DFT results

Crystal	Symmetry	System	Method	Remark	Work function [eV]
YAu2Ga2	P4/nmm	(100) face, film 6.4 angstroms in thickness	PBEsol	-	4.34
Mg8In3	C2/m	(100) surface, 9.6 Å film	LDA	-	3.35
LaZrTe3	C2/m	(100) face, film 12.6 angstroms in thickness	r2SCAN	-	3.79
BaFeSi3	I4mm	(100) face, film 8.5 angstroms in thickness	r2SCAN	doubtful	3.23